First-principles data

- low-density a-InGaZnO4 (ρ = 5.24 g/cm³), O atom (neighbours Ga at 1.77 Å (which has 4 O), Zn at 1.96 Å (4 O), Zn at 1.99 Å (4 O); 3.01 Å from the defect) at an O vacancy holding one H (charge -1; as H on metal; the missing O was bonded to 2 Ga and 1 Zn; nearest metals Ga at 1.8 Å, Zn at 2.0 Å, Ga at 2.8 Å, Zn at 3.1 Å and Zn at 3.6 Å): r2SCAN (remark: such values missed their lab check; a learned potential made the glass; it may ionize in a larger cell; metals trap two of the electrons, and in HSE06 such forms are almost never as stable as charge +1) C_Q (e²qQ/h) of ¹⁷O -4.69 MHz, ηQ 0.87